Calculated properties

(110)-oriented Ba2OBr2 surface (Ibam) / r2SCAN meta-GGA / surface formation energy: 0.29 J/m²
(130)-oriented Cr4CaC4 surface (I4/m) / r2SCAN meta-GGA / surface formation energy: 1.65 J/m²
(016)-oriented CuSb2F12 surface (P-1) / r2SCAN+rVV10 / surface formation energy: 0.22 J/m²
(001)-oriented P2Cl4 surface (P21/c) / r2SCAN+rVV10 / surface formation energy: 0.11 J/m²
HfMnFe4 (F-43m), (331) surface / r2SCAN meta-GGA / surface formation energy: 2.45 J/m²
(010)-oriented Ni2LaGeH surface (Cmcm), spin-unpolarized / r2SCAN meta-GGA / surface formation energy: 0.90 J/m²
POBr3 (Pnma), (010) surface / r2SCAN+rVV10 / surface formation energy: 0.11 J/m²
ZrCr2 (Cmcm), (011) surface / r2SCAN meta-GGA / surface formation energy: 1.99 J/m²
(110)-oriented B-site ordered inverse spinel Fe2NiO4 surface (P4122) / r2SCAN+U (remark: may be polar) / surface formation energy: 1.64 J/m²
(201)-oriented Bi2Ba5O2 surface (P4/mmm) / r2SCAN+rVV10 (remark: may be polar) / surface formation energy: 0.65 J/m²
(11-2)-oriented CF4 surface (C2/c) / r2SCAN+D4 / surface formation energy: 0.07 J/m²
(20-21)-oriented AsF5 surface (P63/mmc) / r2SCAN+rVV10 / surface formation energy: 0.11 J/m²
NdMg2FeO6 (Pc), (001) surface / r2SCAN+U (remark: may be polar) / surface formation energy: 1.30 J/m²
HoMoB4 (Pbam), (211) surface / r2SCAN meta-GGA / surface formation energy: 2.53 J/m²
GeTe2 (P-3m1), (02-21) surface / r2SCAN+rVV10 / surface formation energy: 0.29 J/m²
MnNbOF5·4H2O (P21), (021) surface / r2SCAN+rVV10 (remark: perhaps lowered by a distortion) / surface formation energy: 0.55 J/m²
(110)-oriented BeSiAsP surface (Cc) / r2SCAN meta-GGA / surface formation energy: 1.16 J/m²
(112)-oriented orthorhombic KSCN surface / r2SCAN meta-GGA / surface formation energy: 0.15 J/m²
Th2C (Fd-3m), (211) surface / r2SCAN meta-GGA / surface formation energy: 1.14 J/m²
In3CrF6 (Pnnm), (100) surface / r2SCAN+U (remark: perhaps lowered by a distortion) / surface formation energy: 0.20 J/m²
(100)-oriented NiFe3Si surface (P213) / r2SCAN meta-GGA / surface formation energy: 2.36 J/m²
CsBrF6 (R-3), (14-50) surface / r2SCAN meta-GGA / surface formation energy: 0.10 J/m²
TiSnSb (Fddd), (111) surface / r2SCAN meta-GGA / surface formation energy: 0.95 J/m²
(100)-oriented In6Ni4Ca surface (I-42m), spin-unpolarized / r2SCAN meta-GGA / surface formation energy: 1.19 J/m²